Simulation summary

WNbO4 (Cmmm, No. 65) by DFT-LDA => D(E) averaged from about 0.2 eV below to about 0.2 eV above E_F 0.484 states/eV per atom
ordered W0.5Mo0.5Ge0.5Si1.5 (Cm, No. 8) by DFT (PBEsol) => D(E) averaged from about 0.2 eV below to about 0.2 eV above E_F 0.103 states/eV per atom
fluorite-type CoSi2 (Fm-3m), -1.2% uniaxial strain along [111] by DFT (PBE) => D(E) averaged from about 0.2 eV below to about 0.2 eV above E_F 0.337 states/eV per atom, mean Fermi velocity ⟨v_F⟩ 7.540 10⁵ m/s
ZrSe (P63/mmc) by LAK => D(E) averaged from about 0.2 eV below to about 0.2 eV above E_F 0.390 states/eV per atom